At the PET-OMat-S+D3(BJ) (machine-learned potential) level, BiSeBr (P3m1, #156) shows a formation enthalpy of -0.68 eV atom⁻¹.